| Crystal | System | Theory | Remark | Result |
|---|---|---|---|---|
| the gas-phase reaction Zr(CH2tBu)Cl3 → ZrCl3 + CH2tBu | - | PBE0-D3(BJ) | not checked against measurements | bond dissociation enthalpy (BDE) at 298 K 275.7 kJ/mol; entropy of reaction, ΔS$_{rxn}$ (T = 298 K, P = 1 bar) 186 J/(mol K) |
| gas-phase reaction NbHF4 → NbF4 + H | - | r2SCAN-D4//PBE0-D3(BJ) | not checked against measurements | bond dissociation enthalpy (BDE) at 298 K 239.2 kJ/mol |
| gas-phase reaction ScCl2(NHtBu) → ScCl2 + NHtBu | - | ωB97M-V//PBE0-D3(BJ) | not checked against measurements | bond dissociation enthalpy (BDE) at 298 K 395.2 kJ/mol; ΔG (298 K, 1 bar) 341 kJ/mol; ΔG (500 K, 1 bar) 302 kJ/mol; ΔG (700 K, 1 bar) 262 kJ/mol |
| gas-phase reaction Cu(nacnac)(NMe3) → Cu(nacnac) + NMe3 | nacnac: N,N'-dimethyl-2,4-pentanediiminato | ωB97M(2)//PBE0-D3(BJ) | this method missed its lab check | bond dissociation enthalpy (BDE) at 298 K 85.5 kJ/mol |
| gas-phase reaction Zn(OH) → Zn + OH | - | CCSD(T)//PBE0-D3(BJ) | not checked against measurements | bond dissociation enthalpy (BDE) at 298 K 178.5 kJ/mol |
| the gas-phase reaction As(NMe2) → As + NMe2 | - | CCSD(T)//PBE0-D3(BJ) | not checked against measurements; a ground state's spin is unsure | bond dissociation enthalpy (BDE) at 298 K 205.6 kJ/mol |
| gas-phase reaction Ge(MeCp)2 → Ge(MeCp) + MeCp | - | PBE0-D3(BJ) | not checked against measurements | bond dissociation enthalpy (BDE) at 298 K 257.7 kJ/mol; entropy of reaction, ΔS$_{rxn}$ (T = 298 K, P = 1 bar) 196 J/(mol K) |
| gas-phase reaction Sc(dmp)3 → Sc(dmp)2 + dmp | dmp: 3-dimethylaminopropyl | ωB97M(2)//PBE0-D3(BJ) | not checked against measurements; the functionals disagree widely | bond dissociation enthalpy (BDE) at 298 K 332.2 kJ/mol |
| gas-phase reaction ZnH(NHtBu) → ZnH + NHtBu | - | ωB97M(2)//PBE0-D3(BJ) | not checked against measurements | bond dissociation enthalpy (BDE) at 298 K 340.4 kJ/mol |
| the gas-phase reaction Zr(OMe)4(thf) → Zr(OMe)4 + THF | thf: tetrahydrofuran | r2SCAN-D4//PBE0-D3(BJ) | not checked against measurements | bond dissociation enthalpy (BDE) at 298 K 50.4 kJ/mol |
| gas-phase reaction MoCl3(OH)2 → MoCl2(OH)2 + Cl | - | r2SCAN-D4//PBE0-D3(BJ) | - | bond dissociation enthalpy (BDE) at 298 K 268.8 kJ/mol |
| gas-phase reaction HfBr(OMe)3 → HfBr(OMe)2 + OMe | - | r2SCAN-D4//PBE0-D3(BJ) | not checked against measurements | bond dissociation enthalpy (BDE) at 298 K 470.4 kJ/mol |